| Crystal | Space group | Functional | Result | experiment |
|---|---|---|---|---|
| Cl6 K1 Re1 | F-43m | r2SCAN+rVV10 | volume 27.6 Å³/atom | - |
| Te | Pm-3m | r2SCAN+rVV10 | shear modulus 8.5 GPa; Young's modulus 24.3 GPa; Poisson ratio 0.43; density 6.64 g/cm³; hydrostatic bulk modulus 57.4 GPa; universal anisotropy index 22 | Te (A8, P3121): shear modulus 16.7 GPa; Te (P3121): Young's modulus 41 GPa; Te (hexagonal, P3121): Poisson's ratio 0.33, bulk modulus 23.02 GPa; Te (trigonal, P3121): density 6.2 g/cm³ |